Simulation summary

[DFT-r2SCAN] Ca3Pd3Au (Cmcm): EFG tensor eigenvalue V_zz for Au = 28.3 ×10²¹ V/m², Au quadrupolar asymmetry parameter η_Q = 0.41, size of the Au NMR quadrupolar coupling C_Q = 374 MHz, Au NQR frequency ν_NQR (highest line) = 192 MHz
[r2SCAN+rVV10 with HSE06 band edges] CoPt (100)/Bi2Se3O10 (100) contact (remark: this method failed a lab check: a barrier's change between two metals on one substrate): barrier height Φ_Bn = 2.08 eV
[r2SCAN+U] MnIrO4 (Cmmm): size of the Ir NMR quadrupolar coupling C_Q = 399 MHz, Ir NQR frequency ν_NQR (highest line) = 210 MHz
[r2SCAN+rVV10] Cu(NO3)2 (P-1): rms displacement u_rms of O along [100] at T = 298 K = 0.102 Å, rms displacement of O along the b axis at 298 K = 0.112 Å, rms thermal displacement of O atoms parallel to c at 298 K = 0.138 Å
[DFT-r2SCAN] Ti5Mn4Co (P4/mmm): shear modulus G = 65.7 GPa, Young's modulus (Y) = 167 GPa, universal elastic anisotropy index = 0.37
[r2SCAN+rVV10] Cd4BeTe5 (I-4): one-dimensional r.m.s. amplitude of vibration of cadmium atoms at 0 K = 0.048 Å, one-dimensional r.m.s. amplitude of vibration of beryllium atoms at 0 K = 0.074 Å, one-dimensional r.m.s. amplitude of vibration of tellurium atoms at 0 K = 0.041 Å
[r2SCAN+SOC] Ti4VIr3 (Pmmm): anisotropy constant K = 0.082 MJ/m³, magnetic anisotropy ΔE = 0.060 meV per magnetic atom
[DFT-r2SCAN] NaAgOsCl6 (P-31c), Os-189 Mossbauer data: Os quadrupole interaction eQV_zz = 25.52 mm/s, EFG tensor eigenvalue V_zz for Os = 35.8 ×10²¹ V/m², Os quadrupolar asymmetry parameter η_Q = 0.12